| formula | system | functional | remark | change in the ideal tensile strength from the clean boundary's [%] |
|---|---|---|---|---|
| Σ = 5 (310) symmetric tilt boundary about [001] in fcc iridium decorated with substitutional thorium | 0.23 nm² of boundary per Th atom, tensile test along the boundary normal at T = 0 K, in-plane lattice constants held fixed, 44-site bicrystal, shortest in-plane dimension 3.9 Å, boundary separation 14 Å | DFT-r2SCAN | not checked against measurements; the boundary with Th rearranged before its highest stress | -31.5 |